First-principles data

Within HSE, Ga2SbBi (space group I-42d, No. 122) is found to have a density of states within about 0.4 eV of the Fermi level of 0.028 states/eV per atom.

Nickel at the cobalt position in V6RuCo (space group Pm-3, No. 200) (1 in 4) was studied in LDA, where its density of states within about 0.4 eV of the Fermi level equals 0.953 states/eV per atom.

Within GGA-PBEsol, Ti6CoCu5 (space group C2/m, No. 12) is found to have a density of states within about 0.4 eV of the Fermi level of 1.159 states/eV per atom, a spin polarisation near the Fermi level of -0.78 % and a largest spin moment on one atom of 0.272 μB.

Within r²SCAN, a neutral Ni vacancy in NiAl12 (space group Im-3) (52-atom cell) is found to have a density of states within about 0.4 eV of the Fermi level of 0.372 states/eV per atom.

Within MGGAC, cobalt at the ruthenium position in Mo3Ru (space group Pm-3n, No. 223) (12.5% Co) is found to have a density of states within about 0.4 eV of the Fermi level of 1.016 states/eV per atom, a spin polarisation near the Fermi level of -0.34 %, a net spin moment of the cell of 3.377 μB and a largest spin moment on one atom of 1.981 μB.

Within r²SCAN, lithium at the copper position (site 3 of 8) in PdCu19 (space group P4/mmm, No. 123) (5.26% Li) is found to have a density of states within about 0.4 eV of the Fermi level of 0.299 states/eV per atom.

A neutral copper-on-aluminum antisite (site 4 of 4) in CuAl7 (space group P4/mmm, No. 123) (32-atom cell) was studied in HISS, where its density of states within about 0.4 eV of the Fermi level equals 0.294 states/eV per atom.

Within GGA-PBEsol, Mn substituting for As in Cu3AsS4 (space group Pmn21) (1 in 4) is found to have a density of states within about 0.4 eV of the Fermi level of 0.236 states/eV per atom, a spin polarisation near the Fermi level of 26.38 %, a net spin moment of the cell of 2.005 μB and a largest spin moment on one atom of 2.023 μB.

Within SOGGA, CaY2Pd (space group P4/mmm) is found to have a density of states within about 0.4 eV of the Fermi level of 1.141 states/eV per atom.

TiTaNb2C3 (space group R3m, No. 160) was studied in r²SCAN, where its density of states within about 0.4 eV of the Fermi level equals 0.418 states/eV per atom.

Within HISS, tin at the aluminum position in SrTiPt2Al (space group I-4m2, No. 119) (1 in 5) is found to have a density of states within about 0.4 eV of the Fermi level of 0.601 states/eV per atom.

Tellurium at the selenium position (site 3 of 4) in Nb2WReSe8 (space group Pmm2, No. 25) (1 in 16) was studied in r2SCAN+D3(BJ) (remark: doubtful: the cells may differ in a second way, such as a distortion that only some of them made, so their differences needn't come from the stated change), where its density of states within about 0.4 eV of the Fermi level equals 0.340 states/eV per atom, its net spin moment of the cell equals 3.083 μB and its largest spin moment on one atom equals 0.535 μB.